Task: estimate the DFT-r2SCAN result for the (110) surface of ScPtAgIn in F-43m (7.0 Å film).
Answer: surface energy per unit area 1.11 J m-2

Q: What does PET-OMat-S (machine-learned potential) give for the (110) face of Zr5Ti4Ir4 in No. 87 (thickness t = 7.5 Å)?
A: The surface energy per unit area is 1.95 J m-2.

Task: estimate the DFT-r2SCAN result for the (001) face of IrNiO4 in No. 13 (thickness t = 5.0 Å).
Answer: surface energy per unit area 1.24 J m-2

Q: What does HSEsol give for the (10-10) surface of CaPd4Ga2Al in R-3m (6.2 Å film) (remark: doubtful: it includes the strain energy of another functional's geometry)?
A: The surface energy per unit area is 1.42 J m-2.

Q: What does DFT-r2SCAN give for the (001) face of CoPt in No. 141 (thickness t = 9.4 Å) (remark: doubtful: it includes the strain energy of another functional's geometry)?
A: The surface energy per unit area is 2.10 J m-2.

Task: estimate the r²SCAN+rVV10 result for the (100) face of CaMgGa2Al in No. 119 (thickness t = 4.2 Å).
Answer: surface energy per unit area 1.06 J m-2

Task: estimate the PET-MAD-S 1.6+D3(BJ) (machine-learned potential) result for the (010) face of Ca6S5 in No. 12 (thickness t = 11.9 Å).
Answer: surface energy per unit area 1.19 J m-2

Task: estimate the PET-OMat-S (machine-learned potential) result for the (10-10) face of V3W3Ge2 in No. 155 (thickness t = 9.8 Å).
Answer: surface energy per unit area 2.43 J m-2

Task: estimate the DFT-PBEsol result for the (110) surface of TiNb2Mo in F-43m (4.5 Å film).
Answer: surface energy per unit area 2.35 J m-2

Q: What does DFT-r2SCAN give for the (010) surface of NaNiO2 in P21/c (9.0 Å film)?
A: The surface energy per unit area is 1.21 J m-2.

Task: estimate the DFT-r2SCAN result for the (11-20) surface of Co2Pt2Ni3 in R3m (5.2 Å film).
Answer: surface energy per unit area 2.11 J m-2

Task: estimate the r²SCAN+SOC result for the (11-20) surface of Ti4GeC2Bi in P-6m2 (7.9 Å film) (remark: doubtful: it includes the strain energy of another functional's geometry).
Answer: surface energy per unit area 1.72 J m-2

Q: What does PET-OMat-S (machine-learned potential) give for the (100) face of Mo2Rh2Pt5 in No. 12 (thickness t = 12.4 Å)?
A: The surface energy per unit area is 2.05 J m-2.

Task: estimate the DFT (LDA) result for the (11-20) face of Mg4Ag3Sn in No. 166 (thickness t = 9.5 Å) (remark: doubtful: it includes the strain energy of another functional's geometry).
Answer: surface energy per unit area 0.96 J m-2

Task: estimate the DFT-PBEsol result for the (100) face of η-uranic oxide (thickness t = 7.8 Å).
Answer: surface energy per unit area 0.65 J m-2

Task: estimate the r²SCAN+SOC result for the (100) surface of NbPt3 in Pmmn (4.6 Å film).
Answer: surface energy per unit area 1.93 J m-2

Task: estimate the r²SCAN+SOC result for the (010) face of VPd6Cu5 in No. 65 (thickness t = 11.7 Å) (remark: doubtful: it includes the strain energy of another functional's geometry).
Answer: surface energy per unit area 1.64 J m-2

Task: estimate the DFT (LDA) result for the (11-20) face of In3Ga2As4Sb in No. 160 (thickness t = 6.4 Å) (remark: doubtful: it includes the strain energy of another functional's geometry).
Answer: surface energy per unit area 0.64 J m-2

Task: estimate the rev-vdW-DF2 result for the (0001) face of Au6AgSn8 in No. 148 (thickness t = 12.5 Å) (remark: doubtful: it includes the strain energy of another functional's geometry).
Answer: surface energy per unit area 0.40 J m-2

Task: estimate the DFT-HSE06 result for the (110) face of PtNi8 in No. 139 (thickness t = 10.6 Å) (remark: doubtful: it includes the strain energy of another functional's geometry).
Answer: surface energy per unit area 1.50 J m-2

Task: estimate the DFT-r2SCAN result for the (10-10) face of Sc3Ga4Ge2 in No. 189 (thickness t = 17.8 Å).
Answer: surface energy per unit area 0.97 J m-2

Task: estimate the DFT-r2SCAN result for the (100) face of Ba2MgAs2 in No. 36 (thickness t = 4.5 Å).
Answer: surface energy per unit area 0.60 J m-2

Q: What does DFT-PBEsol give for the (110) surface of Y4AgZn in P4/mmm (7.5 Å film)?
A: The surface energy per unit area is 1.02 J m-2.

Task: estimate the DFT-r2SCAN result for the (100) surface of FeCoNi3 in I4mm (4.9 Å film) (remark: doubtful: the cells may differ in a second way, such as a distortion that only some of them made, so their differences needn't come from the stated change).
Answer: surface energy per unit area 2.55 J m-2

Task: estimate the PET-OMat-S (machine-learned potential) result for the (001) face of ordered PbSe0.8Te0.2 in No. 139 (thickness t = 15.4 Å).
Answer: surface energy per unit area 0.17 J m-2

Task: estimate the DFT-PBEsol result for the (100) face of Mg2Ru2P in No. 127 (thickness t = 12.0 Å).
Answer: surface energy per unit area 2.05 J m-2

Task: estimate the DFT-HSE06 result for the (001) face of TiVSn in No. 139 (thickness t = 21.4 Å) (remark: doubtful: it includes the strain energy of another functional's geometry).
Answer: surface energy per unit area 0.95 J m-2

Task: estimate the PET-OMat-S (machine-learned potential) result for the (110) face of Fe3Co3Ni in No. 107 (thickness t = 3.5 Å).
Answer: surface energy per unit area 2.48 J m-2

Task: estimate the DFT-r2SCAN result for the (010) face of Si3CSn2 in No. 8 (thickness t = 7.7 Å).
Answer: surface energy per unit area 1.16 J m-2

Task: estimate the DFT-PBEsol result for the (100) surface of Ti2TaNi2Al5 in P4/mbm (4.3 Å film).
Answer: surface energy per unit area 1.97 J m-2

Q: What does r²SCAN+SOC give for the (100) face of YPd3Au4 in No. 71 (thickness t = 7.9 Å) (remark: doubtful: it includes the strain energy of another functional's geometry)?
A: The surface energy per unit area is 1.39 J m-2.

Task: estimate the DFT-PBEsol result for the (100) face of IrPt in No. 129 (thickness t = 6.8 Å).
Answer: surface energy per unit area 2.79 J m-2